First-principles data

Si dangling bond with three Si back-bonds in the near-interface region of Si(001) covered by SiO₂, model 3, 0.9 Å on the silicon side of interface no. 2 by TASK (remark: one site in one model; shallow levels aren't counted) => stable charge with the Fermi level at the VBM of Si 0.00 e, stable charge with the Fermi level at the CBM of Si -1 e